First-principles data

At the HSE06 level, a C vacancy near the interface of SiO2 on 4H-SiC(1-100) (5.6 Å into the 4H-SiC from interface 1, at a site bonded to 4 Si) (remark: one site in one model) shows a net spin polarization N↑ − N↓ in charge state -2 of 2 μ_B, a nearest Si–Si spacing across the vacancy for q = -2 of 2.68 Å and a peak single-atom spin from Hirshfeld population analysis, on Si, in the -2 charge state of 0.35 μ_B. According to HSE06, vacant O site near the boundary between non-crystalline Al2O3 and non-crystalline InGaZnO4 (site in the amorphous Al2O3 film, 5.1 Å off interface 2, CN = 3 (Al)) (remark: one site in one model) has a net spin polarization N↑ − N↓ in charge state +2 of 0.00 μ_B and a nearest Al–Al spacing across the vacancy for q = +2 of 2.89 Å. According to HSE06, an O vacancy near the interface of SiO2 on Si0.75Ge0.25(001) strained to Si (site in the amorphous SiO2 film, 2.7 Å off interface 1, CN = 2 (Si)) (remark: one site in one model) has a net spin polarization N↑ − N↓ in charge state +1 of 1 μ_B, a nearest Si–Si spacing across the vacancy for q = +1 of 4.34 Å and a peak single-atom spin from Hirshfeld population analysis, on Si, in the +1 charge state of 0.68 μ_B. At the HSE06 level, oxygen vacancy with incorporated selenium near the interface of amorphous SiO2 on amorphous InGaZnO4, model 2 (within non-crystalline InGaZnO4, 1.2 Å from interface no. 1) (remark: one site in one model) shows a net spin polarization N↑ − N↓ in charge state +1 of 1 μ_B, a d_min of the Se atom (bond to Zn, q = +1) of 2.317 Å, an IAO partial charge on Se (charge state +1) of -0.40 e and a peak single-atom spin from Hirshfeld population analysis, on Se, in the +1 charge state of 0.60 μ_B. At the HSE06 level, vacant O site near the boundary between non-crystalline Al2O3 and non-crystalline SiO2 (site in the amorphous SiO2 film, 4.7 Å off interface 1, CN = 2 (Si)) (remark: one site in one model) shows a net spin polarization N↑ − N↓ in charge state 0 of 0.00 μ_B and a nearest Si–Si spacing across the vacancy for q = 0 of 2.44 Å. According to HSE06, an O vacancy near the interface of Al2O3 on 4H-SiC(0001) (4.3 Å into the amorphous Al2O3 from interface 2, the C face, (000-1), of 4H-SiC against Al2O3, at a site bonded to 3 Al) (remark: one site in one model) has a net spin polarization N↑ − N↓ in charge state +1 of 1 μ_B, a nearest Al–Al spacing across the vacancy for q = +1 of 2.81 Å and a peak single-atom spin from Hirshfeld population analysis, on Al, in the +1 charge state of 0.35 μ_B. At the HSE06 level, Mo on W's site in free-standing monolayer 2H-WS2 (remark: such sites, shapes and spins missed their lab check) shows a N_↑ − N_↓ (q = 0) of 0.0 μ_B, a nearest-neighbour Mo–S distance in charge state 0 of 2.40 Å and a Bader net charge on molybdenum in charge state 0 of 1.27 e. At the HSE06 level, Cr interstitial within a freestanding 2H-MoS2 monolayer (remark: the same atoms are lower as another defect; may be a broken-symmetry spin state; such sites, shapes and spins missed their lab check) shows a N_↑ − N_↓ (q = +1) of 1 μ_B, a N_↑ − N_↓ (q = 0) of 0.0 μ_B and a N_↑ − N_↓ (q = -1) of 1 μ_B.